Crystal; System; Functional; Remark; Result
amorphous In-Ga-Zn oxide (In:Ga:Zn = 10:1:1); "O atom (bonded to 4 In; 2.58 Å from the defect) at interstitial H (charge +1; as a hydroxyl; nearest metals In at 2.5 Å, In at 2.6 Å, In at 2.6 Å, In at 2.8 Å and In at 3.1 Å)"; r2SCAN; "such values missed their lab check; a learned potential made the glass; includes a lasting rearrangement of the glass"; "nuclear quadrupole coupling constant C_Q of ¹⁷O -2.31 MHz; quadrupolar asymmetry 0.51"
amorphous oxide with a metal composition of In:Ga:Zn = 1:2:1; "O atom (bonded to 3 In and 1 Ga; 3.86 Å from the defect) at interstitial H (charge +1; as a hydroxyl; nearest metals Zn at 2.4 Å, Ga at 2.5 Å, In at 2.7 Å, Zn at 2.8 Å and Zn at 2.9 Å)"; LAK on r2SCAN geometries; "such values missed their lab check; a learned potential made the glass"; nuclear quadrupole coupling constant C_Q of ¹⁷O 2.54 MHz